PW6B95-D3(BJ)//ωB97X-D3(BJ) run on gas-phase reaction Ti(CH3O)I3 + CH3OH → Ti(CH3O)2I2 + HI (remark: the same calculation in ωB97M-V missed its lab check on transition metals' reaction enthalpies) finished: H(products) − H(reactants) at 298 K = -5.9 kJ mol⁻¹
ωB97M-V//ωB97X-D3(BJ) run on insertion reaction ZrCl4 + GeH2 → Zr(GeH2Cl)Cl3 in the gas phase (remark: this method missed its lab check on transition metals' reaction enthalpies; the bond is only partly broken in the product) finished: H(products) − H(reactants) at 298 K = -87.7 kJ mol⁻¹, ΔG_r at 1 bar and 100 °C = -34.0 kJ mol⁻¹, ΔG_r at 1 bar and 200 °C = -19.2 kJ mol⁻¹, ΔG_r at 1 bar and 300 °C = -4.6 kJ mol⁻¹, ΔG_r at 1 bar and 400 °C = 10.0 kJ mol⁻¹
ωB97M-V//ωB97X-D3(BJ) run on the gas-phase oxidative addition NbCp(CO)3 + Si2H6 → Nb(SiH3)2Cp(CO)3 (remark: this method missed its lab check on transition metals' reaction enthalpies) finished: H(products) − H(reactants) at 298 K = -139.3 kJ mol⁻¹, ΔG_r at 1 bar and 100 °C = -72.9 kJ mol⁻¹, ΔG_r at 1 bar and 200 °C = -55.3 kJ mol⁻¹, ΔG_r at 1 bar and 300 °C = -37.8 kJ mol⁻¹, ΔG_r at 1 bar and 400 °C = -20.6 kJ mol⁻¹
CCSD(T)//ωB97X-D3(BJ) run on the gas-phase ligand exchange Zr(CH3)Cl3 + Al(CH3)3 → Zr(CH3)2Cl2 + Al(CH3)2Cl (remark: not checked against measurements) finished: H(products) − H(reactants) at 298 K = 27.1 kJ mol⁻¹